amorphous Al$_{2}$O$_{3}$ with 7.2 OH/nm², reaction [C4H9O3P]H* + HfCl4 → [C4H9O3P]HfCl3* + HCl at a full inhibitor layer of butylphosphonic acid (bound by BuPO3H2 + OH* → PC4H10O3* + H2O; 5.4 per nm²), less one molecule per cell,, 10 Pa gas pressure, 1.11 nm² cell / transition-state theory on optB88-vdW//r2SCAN+rVV10 (remark: not checked against measurements; one patch of a glass that a learned potential made; the reference layer relaxed to a lower form; the slab has a lower form; with estimated vibrations) / Arrhenius E$_{a}$ of the reaction from the adsorbed state at 250 °C 0.62 eV / log10(k/s⁻¹) from the adsorbed state at 250 °C 7.1 / log10 of the probability of reaction per gas-surface collision at 250 °C -1.5
β-Si3N4(0001) with 6.0 OH and 6.0 NH per nm², reaction O-H* + MoO2Br2 → O-MoO2Br* + HBr, 1.50 nm² cell, gas at 10 Pa / transition-state theory on r2SCAN+rVV10 (remark: this method missed its lab check on sticking probabilities; the slab has a lower form) / Arrhenius E$_{a}$ of the reaction from the adsorbed state at 250 °C 0.90 eV / log10 of the first-order pre-exponential factor for reaction of the adsorbed species in s⁻¹ at 250 °C 13.6 / log10(k/s⁻¹) from the adsorbed state at 250 °C 4.9 / base-10 logarithm of the reverse rate coefficient in s⁻¹ at 250 °C 9.3 / log10 of the probability of reaction per gas-surface collision at 250 °C -5.9